DFT results

crystal  symmetry  method  result
Al₂Pd₃La  #63  r²SCAN  ΔH_f -0.91 eV atom⁻¹
K2Hg3F8  C2/m  r²SCAN  energy spacing of the two uppermost valence bands 0.04 eV